crystal, space group, system, theory, remark, result
wurtzite GaN, P63mc, "cadmium-on-gallium substitution next to a gallium vacancy (Cd_Ga–V_Ga), total spin moment of 2 μB in the +2 charge state and 1 μB in the +1 charge state", r²SCAN, the same atoms are lower as another defect; one charge would lose its carrier to a band; such energies were too low in their lab check, "photon energy of vertical emission on electron capture at charge +2, if radiative 1.95 eV; vertical photoionization energy for hole emission from charge state +2 0.42 eV"
m-HfO2, -, "tin-on-hafnium substitution next to a tantalum-on-hafnium substitution (Sn_Hf–Ta_Hf), N↑ − N↓ equivalent to 0 μB at q = -1 and 1 μB at q = -2, higher-lying local minimum at q = -1", HSE, the host also self-traps holes; such energies were too low in their lab check, "vertical transition energy for radiative hole capture, initial charge state -2 4.08 eV"
HfZrO4, Pc, "tungsten-on-hafnium substitution next to interstitial hydrogen (W_Hf–H_i), N↑ − N↓ equivalent to 1 μB at q = -2 and 0 μB at q = -3, higher-lying local minimum at q = -2", HISS, the host also self-traps holes; such values missed their lab check, "vertical transition energy for radiative hole capture, initial charge state -3 4.57 eV"
alpha-Al2O3, R-3c, "Si on Al's site, net spin 1 μB at charge 0 and 0 μB at charge -1, in a metastable form at charge 0", r²SCAN, it has rearranged away from the named sites; one charge is never the lowest (negative U); such energies were too low in their lab check, "photon energy of vertical emission on electron capture at charge 0, if radiative 0.15 eV; vertical excitation energy from the defect level to the CBM, initial charge state -1 4.04 eV; vertical transition energy for radiative hole capture, initial charge state -1 3.11 eV; vertical photoionization energy for hole emission from charge state 0 7.00 eV"
cubic C, Fd-3m, "substitutional oxygen atom (O_C), total spin moment of 0 μB in the +2 charge state and 1 μB in the +1 charge state", DD-r²SCAN, such values missed their lab check, "photon energy of vertical emission on electron capture at charge +2, if radiative 4.33 eV; vertical photoionization energy for hole emission from charge state +2 1.26 eV"
rutile GeO2, P42/mnm, "Mo on Ge's site, net spin 1 μB at charge +1 and 2 μB at charge 0", DD-r²SCAN, such values missed their lab check, "photon energy of vertical emission on electron capture at charge +1, if radiative 1.25 eV; vertical excitation energy from the defect level to the CBM, initial charge state 0 3.05 eV; vertical transition energy for radiative hole capture, initial charge state 0 1.95 eV; vertical photoionization energy for hole emission from charge state +1 3.74 eV"
3C-SiC, -, "iridium-on-silicon substitution (Ir_Si), total spin moment of 0 μB in the +1 charge state and 1 μB in the 0 charge state", HISS, such values missed their lab check, "photon energy of vertical emission on electron capture at charge +1, if radiative 0.31 eV; vertical excitation energy from the defect level to the CBM, initial charge state 0 0.97 eV; vertical transition energy for radiative hole capture, initial charge state 0 1.78 eV; vertical photoionization energy for hole emission from charge state +1 2.45 eV"
c-Si, -, "interstitial carbon (C_i), total spin moment of 0 μB in the 0 charge state and 1 μB in the -1 charge state", HISS, such values missed their lab check, "photon energy of vertical emission on electron capture at charge 0, if radiative 0.09 eV; vertical excitation energy from the defect level to the CBM, initial charge state -1 0.34 eV; vertical transition energy for radiative hole capture, initial charge state -1 1.08 eV; vertical photoionization energy for hole emission from charge state 0 1.33 eV"